We ran AM05 on H2TeO3 in P1 (pressure: 5 GPa) and found that its mean electron effective mass is 0.73 electron masses.

We ran PBEsol on Zn3S2Se in P3m1 (at 6 GPa) and found that its mean electron effective mass is 0.16 electron masses.

We ran PBE on Na2TaNbO6 in P4/m (+3% biaxial strain in the (001) plane, other dimensions held) (remark: doubtful) and found that its mean electron effective mass is 0.42 electron masses.

We ran LDA on ScAl2BN4 in P3m1 and found that its mean electron effective mass is 0.77 electron masses.

When cubic BaTiO3 in Pm-3m (+3.6% shear strain between [110] and [001]) is calculated with PBE, the mean electron effective mass is 0.60 electron masses. Measurements on unstrained BaTiO3 (phase not stated) find an electron mass of 10 m_e (smallest effective mass, slightly oxygen-deficient).

When monoclinic In2Ge2O7 is calculated with PBE+D3, the mean electron effective mass is 0.22 electron masses.

When Mo2SeTe3 in P3m1 (+1.5% biaxial strain parallel to (0001)) is calculated with PBE (remark: doubtful), the mean electron effective mass is 0.54 electron masses.

When TiSiO4 in Pnc2 (biaxially strained by -3% in the (001) plane, cell otherwise fixed) is calculated with PBE, the mean electron effective mass is 2.23 electron masses.